KMgUBr6 in P-31c by r2SCAN+U => CBM effective mass 5.60 m0
K2NiF4-type Rb2ZnF4 in I4/mmm by r2SCAN meta-GGA => CBM effective mass 0.49 m0